First-principles data

LDA predicts that NbIrSi (F-43m) (on the lattice of NbIrGe) has a softest optical mode frequency at q = 0 (negative if unstable) of 222.8 cm-1.

r2SCAN+SOC gives Ca4Ga2Al (R-3m) an atomic volume of 27.8 Å³/atom.

B3LYP gives Al2GeO5 (No. 63) a calculated smallest direct gap of 6.306 eV.

GGA-PBEsol predicts that La2Ir (No. 58) has a formation energy per atom of -0.51 eV/atom.

GGA-PBEsol predicts that Ti3Sn (Cmcm) has a calculated electronic band gap of 0.00 eV.

PET-OMat-S (machine-learned potential) predicts that RbNaLiAs (R3m) has a bulk modulus B of 14 GPa.

vdW-DF predicts that Co6Zn3Sn2Pb (No. 71) (remark: doubtful: it includes the strain energy of another functional's geometry) has a ΔE_mix vs. Fm-3m Co2ZnSn and Fm-3m Co2ZnPb of 2.013 meV/atom.

r²SCAN predicts that Ca2Hf3O8 (C2/m) has a minimum distance from Hf to its nearest neighbors of 2.030 Å and a distance from hafnium to the furthest atom in its first coordination sphere of 2.193 Å.

r²SCAN gives LiBa2CuAs2 (No. 187) a density of 5.263 g/cm^3, a mean NN distance of 2.859 Å, a unit-cell parameter a of 4.462 Å, a unit-cell parameter c of 9.057 Å and an average nearest-neighbor distance at the 3-coordinate As site of 2.576 Å.

LDA predicts that TiMo2S4Se2 (No. 164) has a N(E) within ~0.2 eV of EF of 0.463 states/eV per atom.

SG4 predicts that BaSnF4 (Amm2) has a mh* (harmonic average over directions) of 2.137 m₀.

PET-MAD-S 1.6 (machine-learned potential) gives K2HfBrI5 (I4mm) (remark: without LO-TO splitting) a top zone-centre optical mode of 196 cm-1.

AM05 gives CuSn2 (No. 58) a formation energy per atom of 0.05 eV/atom.

GGA-PBEsol predicts that SiGe3C6 (No. 8) has a formation energy per atom of 0.85 eV/atom.

r2SCAN+D3(BJ)-ATM+SOC gives LaPtIn3 (No. 107) (-2% biaxial strain in the (001) plane) a N(E) within ~0.2 eV of EF of 0.423 states/eV per atom, a ΔE vs. the undeformed cell of 1.456 meV/atom and an average in-plane stress (tensile positive) of -0.921 GPa.

HSE predicts that BeGa2SiN4 (No. 121) (on the lattice of BeAl2SiN4) has a calculated electronic band gap of 4.73 eV.